crystal  system  theory  remark  ν_harm [cm⁻¹]  ω_harm (defect B: ¹¹B → ¹⁰B) [cm⁻¹]
c-Si  B_Si-Pt_Si associate, charge -1, Cs symmetry, local vibrational mode: the 2nd highest of 3  DFT-r2SCAN  less sure, as it changed much in a smaller cell  538  554